Calculated properties

[r2SCAN] Na2BaSrP2 (P-4m2, No. 115): lowest q = 0 optical phonon frequency ν_opt (minus sign if imaginary) = 66.81 cm-1